Formula, System, Method, Result
the third transition state in the aqueous cleavage of the Ge-O bond of Ge(OH)3-OGe(OH)3 (a cluster model of GeO2) by HF with H3O⁺, "3 further explicit waters, etchant at 1 mol/L, its parts already together, associative path; at this point: Ge-O breaks", B3LYP-D4/C-PCM, r(Ge–O_leaving) 2.706 Å; magnitude of the imaginary wavenumber 36 cm⁻¹
the intermediate in the aqueous cleavage of the Ge-O bond of GeH2(SiH3)-OH (a cluster model of SiGe) by HF, "3 further explicit waters, etchant at 1 mol/L, associative path; at this point: adduct", B3LYP-D4/C-PCM, r(Ge–O_leaving) 2.433 Å; length of the new Ge-F bond 1.902 Å; ∠(new ligand–central atom–leaving group) 178 °
second transition state in the aqueous cleavage of the Ge-O bond of Ge(OGeH3)(OH)2-OGeH3 (a cluster model of GeO2) by H2O2 (keeping its O-O bond), "3 further explicit waters, etchant at 1 mol/L, associative path; at this point: Ge-O breaks", B3LYP-D4/C-PCM, r(Ge–O_leaving) 2.515 Å; magnitude of the imaginary wavenumber 56 cm⁻¹
TS1 for Ge-O hydrolysis of Ge(OH)F2-OGe(OH)3 (GeO2 cluster model) in water, "3 further explicit waters, in pure water, associative path; at this point: Ge-O forms", B3LYP-D4/C-PCM, r(Ge–O_leaving) 1.738 Å; magnitude of the imaginary wavenumber 54 cm⁻¹; internuclear distance of the nascent Ge–O bond 3.072 Å; angle between the forming bond and the leaving-group bond 83 °
third transition state in the aqueous cleavage of the Ge-O bond of Ge(OH)3-OGeH3 (a cluster model of GeO2) by water, "3 further explicit waters, in pure water, associative path; at this point: H transfer", B3LYP-D4/C-PCM, r(Ge–O_leaving) 1.875 Å; magnitude of the imaginary wavenumber 584 cm⁻¹
first transition state in the aqueous cleavage of the Ge-O bond of GeH(GeH3)2-OH (a cluster model of germanium) by HCl, "3 further explicit waters, etchant at 1 mol/L, its parts already together, associative path; at this point: Ge-Cl forms and 2 H transfers", B3LYP-D4/C-PCM, r(Ge–O_leaving) 1.904 Å; magnitude of the imaginary wavenumber 424 cm⁻¹; internuclear distance of the nascent Ge–Cl bond 3.092 Å; angle between the forming bond and the leaving-group bond 170 °
first intermediate of Ge–O bond scission in Ge(OH)2F-OGe(OH)3 (GeO2 cluster model) by HCl in water, "3 further explicit waters, etchant at 1 mol/L, its parts already together, associative path; at this point: adduct", B3LYP-D4/C-PCM, r(Ge–O_leaving) 1.786 Å; length of the new Ge-Cl bond 2.412 Å; ∠(new ligand–central atom–leaving group) 91 °
second intermediate in the aqueous cleavage of the Ge-O bond of Ge(OH)F2-OGe(OH)3 (a cluster model of GeO2) by H2O2 (keeping its O-O bond), "3 further explicit waters, etchant at 1 mol/L, associative path; at this point: adduct", B3LYP-D4/C-PCM, r(Ge–O_leaving) 1.823 Å
second intermediate in the aqueous cleavage of the Ge-O bond of GeCl2(OH)-OGeH3 (a cluster model of GeO2) by acid hydrolysis with H3O⁺, "3 further explicit waters, etchant at 1 mol/L, associative path; at this point: adduct", B3LYP-D4/C-PCM, r(Ge–O_leaving) 1.846 Å
gaseous Ge(OEt)4, name: tetraethoxygermane, ωB97X-D3(BJ), center-to-ligand Ge-O separation 1.755 Å; smallest O–Ge–O bond angle 106 °; widest O–Ge–O angle 117 °
first reaction intermediate formed when the OH⁻ ion cleaves the Ge-O bond of Ge(OH)F2-OGe(OH)3 (a model cluster for GeO2) in aqueous solution, "3 further explicit waters, etchant at 1 mol/L, associative path; at this point: adduct", B3LYP-D4/C-PCM, r(Ge–O_leaving) 1.796 Å
TS1 for Ge-O hydrolysis of GeCl(OH)2-OGeH3 (GeO2 cluster model) in water, "3 further explicit waters, in pure water, associative path; at this point: Ge-O forms", B3LYP-D4/C-PCM, r(Ge–O_leaving) 1.771 Å; magnitude of the imaginary wavenumber 70 cm⁻¹; internuclear distance of the nascent Ge–O bond 2.417 Å; angle between the forming bond and the leaving-group bond 82 °
third intermediate in the aqueous cleavage of the Ge-O bond of GeCl2(OH)-OGeH3 (a cluster model of GeO2) by OH⁻, "3 further explicit waters, etchant at 1 mol/L, associative path; at this point: adduct", B3LYP-D4/C-PCM, r(Ge–O_leaving) 2.060 Å
gaseous Ge(O)H⁻, "singlet, anion of: hydridooxogermanium", ωB97X-D3(BJ), R_Ge–O 1.687 Å; R_Ge–H 1.692 Å; H-Ge-O bond angle 103 °
first transition state in the aqueous cleavage of the Ge-O bond of GeH3-OH by H3PO4, "3 further explicit waters, etchant at 1 mol/L, associative path; at this point: Ge-O forms and 2 H transfers", B3LYP-D4/C-PCM, r(Ge–O_leaving) 1.911 Å; magnitude of the imaginary wavenumber 634 cm⁻¹; internuclear distance of the nascent Ge–O bond 2.810 Å; angle between the forming bond and the leaving-group bond 166 °
third transition state in the aqueous cleavage of the Ge-O bond of Ge(OH)3-OSiH3 (a cluster model of SiGe's oxide) by acid hydrolysis with H3O⁺, "3 further explicit waters, etchant at 1 mol/L, associative path; at this point: Ge-O breaks and H transfer", B3LYP-D4/C-PCM, r(Ge–O_leaving) 2.524 Å; magnitude of the imaginary wavenumber 454 cm⁻¹